compound & method & remark & result \\
\hline
Te$_{43}$As$_{30}$S$_{16}$Ge$_{11}$ glass & r2SCAN+rVV10 & a learned potential made the glass & site-averaged As Born charge 0.82 e; site-averaged Ge Born charge 2.44 e; site-averaged S Born charge -1.84 e; site-averaged Te Born charge -0.51 e \\
amorphous Si33Ge32S35 & r2SCAN+rVV10 & a learned potential made the glass & site-averaged Ge Born charge 0.53 e; site-averaged S Born charge -1.79 e; site-averaged Si Born charge 1.38 e \\
SiO$_2$-B$_2$O$_3$-GeO$_2$ glass (molar ratio 75.3:17.6:7.1) & r2SCAN+rVV10 & a learned potential made the glass; the cells have voids & site-averaged B Born charge 2.20 e; site-averaged Ge Born charge 3.20 e; site-averaged O Born charge -1.58 e; site-averaged Si Born charge 3.22 e \\
In$_2$O$_3$-Ga$_2$O$_3$-SnO$_2$ glass (26.9 mol% Ga$_2$O$_3$ and 14.8 mol% SnO$_2$, balance In$_2$O$_3$) & r2SCAN+rVV10 & a learned potential made the glass & site-averaged Ga Born charge 2.98 e; site-averaged In Born charge 3.26 e; site-averaged O Born charge -2.11 e; site-averaged Sn Born charge 3.98 e \\
TiO$_2$-Nb$_2$O$_5$ glass (molar ratio 72.6:27.4) & r2SCAN+rVV10 & a learned potential made the glass & site-averaged Nb Born charge 6.44 e; site-averaged O Born charge -2.60 e; site-averaged Ti Born charge 5.29 e \\
Y$_2$O$_3$-HfO$_2$ glass (molar ratio 37:63) & r2SCAN+rVV10 & a learned potential made the glass & site-averaged Hf Born charge 4.81 e; site-averaged O Born charge -2.46 e; site-averaged Y Born charge 3.79 e \\
Si$_{0.4}$Al$_{0.38}$B$_{0.22}$O$_{1.3}$N$_{0.27}$ glass & r2SCAN+rVV10 & a learned potential made the glass & site-averaged Al Born charge 2.75 e; site-averaged B Born charge 2.10 e; site-averaged N Born charge -2.01 e; site-averaged O Born charge -1.73 e; site-averaged Si Born charge 3.17 e \\
amorphous Al66Y34 oxide & r2SCAN+rVV10 & a learned potential made the glass & site-averaged Al Born charge 2.73 e; site-averaged O Born charge -2.02 e; site-averaged Y Born charge 3.63 e \\
Si$_{0.66}$H$_{0.34}$ glass (density 2.067 g/cm³) & r2SCAN+rVV10 & a learned potential made the glass & site-averaged H Born charge -0.60 e; site-averaged Si Born charge 0.31 e \\
As$_{46}$Se$_{33}$Si$_{21}$ glass & r2SCAN+rVV10 & a learned potential made the glass & site-averaged As Born charge 0.06 e; site-averaged Se Born charge -1.38 e; site-averaged Si Born charge 2.02 e \\
ZnO-WO$_3$-GeO$_2$ glass (molar ratio 67:20:13) & r2SCAN+rVV10 & a learned potential made the glass & site-averaged Ge Born charge 3.40 e; site-averaged O Born charge -1.95 e; site-averaged W Born charge 5.27 e; site-averaged Zn Born charge 2.23 e \\
HfO$_2$-Y$_2$O$_3$ glass (molar ratio 84.4:15.6) & r2SCAN+rVV10 & a learned potential made the glass & site-averaged Hf Born charge 4.85 e; site-averaged O Born charge -2.46 e; site-averaged Y Born charge 3.90 e \\
ZnO-HfO$_2$-Ga$_2$O$_3$ glass (molar ratio 75.6:20.7:3.6) & r2SCAN+rVV10 & a learned potential made the glass & site-averaged Ga Born charge 2.78 e; site-averaged Hf Born charge 4.78 e; site-averaged O Born charge -2.17 e; site-averaged Zn Born charge 2.09 e \\
HfO$_2$-La$_2$O$_3$-SiO$_2$ glass (molar ratio 69.4:15.6:15) & r2SCAN+rVV10 & a learned potential made the glass & site-averaged Hf Born charge 4.83 e; site-averaged La Born charge 4.19 e; site-averaged O Born charge -2.41 e; site-averaged Si Born charge 3.34 e \\
ZnO-SnO$_2$-SiO$_2$ glass (molar ratio 53:30:17) & r2SCAN+rVV10 & a learned potential made the glass & site-averaged O Born charge -1.96 e; site-averaged Si Born charge 3.29 e; site-averaged Sn Born charge 3.94 e; site-averaged Zn Born charge 2.16 e \\
amorphous Ti86La14 oxide & r2SCAN+rVV10 & a learned potential made the glass & site-averaged La Born charge 4.56 e; site-averaged O Born charge -2.64 e; site-averaged Ti Born charge 5.20 e \\